The reaction MoH(C5H5)2* + H2 → MoH2(C5H5)* + CpH on amorphous SiO2 with 4.1 OH per nm², carrying the product of O-H* + MoCp2H2 → O-MoH(C5H5)2* + H2 (1.45 nm² cell) was studied in r2SCAN+rVV10 (remark: not checked against measurements; from a constrained structure, not a true saddle; one patch of a glass that a learned potential made; the precursor's own reaction is doubtful; the slab has a lower form), where its activation barrier from the adsorbed state equals 1.87 eV and its apparent activation energy relative to the separated reactants equals 1.73 eV.
Within ωB97M-V//r2SCAN+rVV10, the reaction Si-H* + Hf(MeCp)2Me(OMe) → Si-Hf(MeCp)2Me* + MeOH (Hf(MeCp)2Me(OMe) = methoxo(methyl)bis(methylcyclopentadienyl)hafnium) on Si(100)-(2×1), with one H on each dimer atom (1.18 nm² cell) (remark: r2SCAN+rVV10 missed its lab check on barriers; a lower path may exist; the saddle may be that of another motion) is found to have an activation barrier from the adsorbed state of 1.49 eV and an apparent activation energy relative to the separated reactants of 0.64 eV.